DFT results

We ran hybrid DFT (HSE06) on a pair made of F at the O position and the Ga vacancy (F_O–V_Ga) in β-Ga₂O₃ (Ga site with 4 O neighbours at a mean 1.84 Å and O site with 3 Ga neighbours at a mean 1.91 Å, magnetic moment 1 μ_B at q = -1 and 0 μ_B at q = -2, metastable configuration at q = -2) (remark: the host also self-traps holes; such energies were too low in their lab check) and found that its vertical emission energy for radiative capture of a hole by the defect in charge state -2 is 1.00 eV and its vertical optical ionization energy, hole to the valence band, initial charge state -1 is 3.53 eV.